formula, method, remark, result
Li₂CN₂(100)/Ge₂Sb₂Te₅(0001) heterostructure, r2SCAN+rVV10 with HSE06 band edges, -, valence-band edge of Li₂CN₂ above that of Ge₂Sb₂Te₅ -1.24 eV; conduction-band edge of Li₂CN₂ above that of Ge₂Sb₂Te₅ 3.35 eV
CaI₂(0001)/GaAs(110) heterostructure, r2SCAN+rVV10 with HSE06 band edges, -, valence-band edge of CaI₂ above that of GaAs -1.85 eV; conduction-band edge of CaI₂ above that of GaAs 1.12 eV
"PrAlO₃(112̄0)/CuInS₂(110) heterostructure, fit 2", r2SCAN+rVV10 with HSE06 band edges, 4f levels left out, valence-band edge of PrAlO₃ above that of CuInS₂ -2.50 eV; conduction-band edge of PrAlO₃ above that of CuInS₂ 1.75 eV
"trigonal La₂O₃(0001)/PbTe(111) heterostructure, fit 3", r2SCAN+rVV10 with HSE06 band edges, -, valence-band edge of La₂O₃ above that of PbTe -2.45 eV; conduction-band edge of La₂O₃ above that of PbTe 2.44 eV
"GaP(110)/Bi₂OS₂(001) heterostructure, fit 2", r2SCAN+rVV10 with HSE06 band edges, -, valence-band edge of GaP above that of Bi₂OS₂ 0.308 eV; conduction-band edge of GaP above that of Bi₂OS₂ 1.58 eV
R-3c GaF3(01-12) on Pbca HfO2(010), r2SCAN+rVV10 with HSE06 band edges, -, valence-band edge of GaF₃ above that of HfO₂ -2.17 eV; conduction-band edge of GaF₃ above that of HfO₂ -0.414 eV
"AgInS₂(101)/PbTe(110) heterostructure, fit 2", r2SCAN+rVV10 with HSE06 band edges, -, valence-band edge of AgInS₂ above that of PbTe -0.462 eV; conduction-band edge of AgInS₂ above that of PbTe 0.606 eV
"I41/a BaWO4(101) on I4/mmm Rb2HgO2(110), fit 2", r2SCAN+rVV10 with HSE06 band edges, -, valence-band edge of BaWO₄ above that of Rb₂HgO₂ -2.20 eV; conduction-band edge of BaWO₄ above that of Rb₂HgO₂ 0.625 eV
AlInN₂(100) [wurtzite (11-20)]/CaZn₂As₂(101̄1) heterostructure, r2SCAN+rVV10 with HSE06 band edges, -, valence-band edge of AlInN₂ above that of CaZn₂As₂ -1.96 eV; conduction-band edge of AlInN₂ above that of CaZn₂As₂ -0.659 eV
"KPrS₂(101̄4)/ZnTe(110) heterostructure, fit 2", r2SCAN+rVV10 with HSE06 band edges, 4f levels left out, valence-band edge of KPrS₂ above that of ZnTe -1.13 eV; conduction-band edge of KPrS₂ above that of ZnTe -0.0889 eV
R-3m NaInS2(10-14) on Fd-3m Ge(110), r2SCAN+rVV10 with HSE06 band edges, -, valence-band edge of NaInS₂ above that of Ge -2.44 eV; conduction-band edge of NaInS₂ above that of Ge -0.307 eV
"RbI(100)/Si(110) heterostructure, fit 4", r2SCAN+rVV10 with HSE06 band edges, -, valence-band edge of RbI above that of Si -2.03 eV; conduction-band edge of RbI above that of Si 1.46 eV
ZnP₂(001)/NaAlF₄(010) heterostructure, r2SCAN+rVV10 with HSE06 band edges, -, valence-band edge of ZnP₂ above that of NaAlF₄ 5.07 eV; conduction-band edge of ZnP₂ above that of NaAlF₄ -2.10 eV
TiS₂(0001)/MgO(100) heterostructure, r2SCAN+rVV10 with HSE06 band edges, -, valence-band edge of TiS₂ above that of MgO 0.621 eV; conduction-band edge of TiS₂ above that of MgO -5.46 eV
Rb₂P₃(011)/InGaSb₂(001) [zincblende (100)] heterostructure, r2SCAN+rVV10 with HSE06 band edges, -, valence-band edge of Rb₂P₃ above that of InGaSb₂ -0.481 eV; conduction-band edge of Rb₂P₃ above that of InGaSb₂ 0.763 eV
"SrCO₃(101)/rhombohedral Ga₂O₃(011̄2) heterostructure, fit 2", r2SCAN+rVV10 with HSE06 band edges, -, valence-band edge of SrCO₃ above that of Ga₂O₃ -0.272 eV; conduction-band edge of SrCO₃ above that of Ga₂O₃ 1.50 eV
KCl(100)/TiO₂(100) (P4₂/mnm) heterostructure, r2SCAN+rVV10 with HSE06 band edges, -, valence-band edge of KCl above that of TiO₂ 0.416 eV; conduction-band edge of KCl above that of TiO₂ 3.63 eV
BaSiN₂(010)/NaCl(110) heterostructure, r2SCAN+rVV10 with HSE06 band edges, -, valence-band edge of BaSiN₂ above that of NaCl 3.92 eV; conduction-band edge of BaSiN₂ above that of NaCl 1.37 eV
Zn₂SnO₄(001) [spinel (100)]/TiO₂(110) (P4₂/mnm) heterostructure, r2SCAN+rVV10 with HSE06 band edges, -, valence-band edge of Zn₂SnO₄ above that of TiO₂ -0.593 eV; conduction-band edge of Zn₂SnO₄ above that of TiO₂ -1.15 eV
"P4/nmm AgLaOS(001) on P63/mmc LaSeF(10-14), fit 3", r2SCAN+rVV10 with HSE06 band edges, -, valence-band edge of AgLaOS above that of LaSeF -0.0290 eV; conduction-band edge of AgLaOS above that of LaSeF -0.0833 eV
"Ge(100)/Ca₄Sb₂O(001) heterostructure, fit 2", r2SCAN+rVV10 with HSE06 band edges, -, valence-band edge of Ge above that of Ca₄Sb₂O 0.549 eV; conduction-band edge of Ge above that of Ca₄Sb₂O -0.145 eV
LaCuOS(101)/Ca₂Ge(001) heterostructure, r2SCAN+rVV10 with HSE06 band edges, -, valence-band edge of LaCuOS above that of Ca₂Ge -1.87 eV; conduction-band edge of LaCuOS above that of Ca₂Ge 0.296 eV
P-4m2 AlInP2(100) [zincblende (110)] on C2/m MgMoO4(110), r2SCAN+rVV10 with HSE06 band edges, -, valence-band edge of AlInP₂ above that of MgMoO₄ 3.66 eV; conduction-band edge of AlInP₂ above that of MgMoO₄ 0.734 eV
SrBiO₃(010)/orthorhombic SrZrO₃(001) heterostructure, r2SCAN+rVV10 with HSE06 band edges, -, valence-band edge of SrBiO₃ above that of SrZrO₃ 1.82 eV; conduction-band edge of SrBiO₃ above that of SrZrO₃ -2.40 eV